Computed values

At the PET-OMAD-S (machine-learned potential) level, NaCl-type lanthanum monoarsenide (+0.5% uniaxial deformation along [111]) shows a strain energy E_s of -0.022 meV/atom and a uniaxial stress σ (positive in tension) of 0.019 GPa.
At the revPBE+D3(BJ) level, InAlPAs (P3m1) (-1.6% biaxial strain in the (0001) plane) shows a strain energy E_s of 5.783 meV/atom and a mean in-plane stress (negative in compression) of -2.523 GPa.